[r²SCAN+rVV10] clean Si(001)-(2×1) with its surface layer replaced by As, reaction In (adatom) + As (top layer) → In (top layer) + As (adatom) (incorporation of an adatom), 2.36 nm² cell (remark: not checked against measurements): ΔE of incorporation (negative = energetically favorable) = 0.63 eV